First-principles data

Pb₅S₂Se₂Te (space group #12), -1.5% uniaxial deformation along [010] / GW (G₀W₀@HSE06) / calculated minimum direct band gap: 0.786 eV
Ti3TaCo4Al4 (space group Pmm2) / DFT-PBEsol (remark: without LO-TO splitting) / highest phonon wavenumber at q = 0 (without LO–TO splitting): 424 cm⁻¹